Within AM05, a freestanding sheet of As1 Hf2 Si1 Te2 (remark: doubtful) is found to have an electron work function of 4.2 eV.